crystal; symmetry; method; remark; ΔH_f [eV/atom]
Cs2HI; P4/mbm; PW91; doubtful: it includes the strain energy of another functional's geometry; -0.88